Calculated properties

Crystal & Case & Theory & Remark & Result \\
\hline
ferroelectric LiNbO3 & point defect Na_Nb & DD-RSH-CAM & not converged with the cell's size; the carriers may be the host's own; a charge may not be stable & (3+/4+) charge transition level above the VBM 1.80 eV \\
baddeleyite (ZrO2) & point defect C_O, on the O site with 3 Zr neighbours at a mean 2.09 Å, net spin 1 μB at charge +5 and 0 μB at charge +4, in a metastable form at charge +4 & HSE06 & it has rearranged away from the named sites; one charge is never the lowest (negative U) & (4+/5+) charge transition level above the VBM 2.61 eV; (4+/5+) charge transition level below the CBM 2.68 eV \\